- MgTiRuIr (space group F-43m), -1% biaxial strain in the (111) plane: OFR2 volume 14.2 Å³/atom
- RbBrF2 (space group R-3m), -2.25% biaxial strain in the (0001) plane: HSE06 computed smallest direct gap 4.588 eV, energy relative to the unstrained cell 1.542 meV/atom, mean in-plane stress, positive in tension -0.406 GPa
- monoclinic GaAlO3 (space group Cm, #8): PBEsol (remark: doubtful: it relaxed to a cell whose proportions differ from the given one's by over 8%) highest zone-centre vibration of the computed cell 835.0 cm⁻¹
- monoclinic NaAlS2 (space group C2/c, #15): MACE-MPA-0 (machine-learned potential) formation energy -1.20 eV/atom